{"compound": "orthorhombic La4O4SeS2", "space_group": "Amm2, no. 38", "method": "DFT (r2SCAN)", "root-mean-square displacement of La along one axis at 0 K [Å]": 0.033, "root-mean-square displacement of O along one axis at 0 K [Å]": 0.058, "root-mean-square displacement of Se along one axis at 0 K [Å]": 0.045, "root-mean-square displacement of S along one axis at 0 K [Å]": 0.056}
{"compound": "monoclinic C4H12N2NiO6S2", "space_group": "P21/c, no. 14", "method": "r²SCAN+rVV10", "root-mean-square displacement of N along one axis at 0 K [Å]": 0.064, "root-mean-square displacement of H along one axis at 0 K [Å]": 0.135, "root-mean-square displacement of Ni along one axis at 0 K [Å]": 0.046, "root-mean-square displacement of C along one axis at 0 K [Å]": 0.065, "root-mean-square displacement of O along one axis at 0 K [Å]": 0.067, "root-mean-square displacement of S along one axis at 0 K [Å]": 0.046}
{"compound": "Ba3Sn2", "space_group": "P43212", "method": "DFT (r2SCAN)", "root-mean-square displacement of Ba along one axis at 0 K [Å]": 0.045, "root-mean-square displacement of Sn along one axis at 0 K [Å]": 0.043}
{"compound": "NASICON-type BaZr4P6O24", "method": "DFT (r2SCAN)", "root-mean-square displacement of Ba along one axis at 0 K [Å]": 0.051, "root-mean-square displacement of Zr along one axis at 0 K [Å]": 0.034, "root-mean-square displacement of P along one axis at 0 K [Å]": 0.040, "root-mean-square displacement of O along one axis at 0 K [Å]": 0.063}
{"compound": "NdMnO3", "space_group": "Pnma", "method": "r²SCAN+U", "root-mean-square displacement of Nd along one axis at 0 K [Å]": 0.032, "root-mean-square displacement of Mn along one axis at 0 K [Å]": 0.037, "root-mean-square displacement of O along one axis at 0 K [Å]": 0.056}
{"compound": "Li2RuF6", "space_group": "P42/mnm", "method": "DFT (r2SCAN)", "root-mean-square displacement of Li along one axis at 0 K [Å]": 0.089, "root-mean-square displacement of Ru along one axis at 0 K [Å]": 0.034, "root-mean-square displacement of F along one axis at 0 K [Å]": 0.063}
{"compound": "orthorhombic K2HI", "space_group": "Pnma, no. 62", "method": "r²SCAN+rVV10", "root-mean-square displacement of K along one axis at 0 K [Å]": 0.070, "root-mean-square displacement of H along one axis at 0 K [Å]": 0.169, "root-mean-square displacement of I along one axis at 0 K [Å]": 0.053}
{"compound": "ZnMnO3", "space_group": "R-3", "method": "r²SCAN+U", "root-mean-square displacement of Zn along one axis at 0 K [Å]": 0.042, "root-mean-square displacement of Mn along one axis at 0 K [Å]": 0.034, "root-mean-square displacement of O along one axis at 0 K [Å]": 0.052}
{"compound": "orthorhombic CrScZnO4", "space_group": "Imma, no. 74", "method": "r²SCAN+U", "root-mean-square displacement of Zn along one axis at 0 K [Å]": 0.041, "root-mean-square displacement of Sc along one axis at 0 K [Å]": 0.040, "root-mean-square displacement of Cr along one axis at 0 K [Å]": 0.036, "root-mean-square displacement of O along one axis at 0 K [Å]": 0.051}
{"compound": "cubic ordered Mg0.75Zn0.25O", "space_group": "P-43m, no. 215", "method": "DFT (r2SCAN)", "root-mean-square displacement of Mg along one axis at 0 K [Å]": 0.049, "root-mean-square displacement of Zn along one axis at 0 K [Å]": 0.042, "root-mean-square displacement of O along one axis at 0 K [Å]": 0.054}
{"compound": "tetragonal In5CoTm", "space_group": "P4/mmm, no. 123", "method": "DFT (r2SCAN)", "root-mean-square displacement of Tm along one axis at 0 K [Å]": 0.034, "root-mean-square displacement of Co along one axis at 0 K [Å]": 0.044, "root-mean-square displacement of In along one axis at 0 K [Å]": 0.039}
{"compound": "monoclinic AgFeSe2O8", "space_group": "C2/m, no. 12", "method": "r²SCAN+U", "root-mean-square displacement of Ag along one axis at 0 K [Å]": 0.053, "root-mean-square displacement of Fe along one axis at 0 K [Å]": 0.043, "root-mean-square displacement of Se along one axis at 0 K [Å]": 0.038, "root-mean-square displacement of O along one axis at 0 K [Å]": 0.066}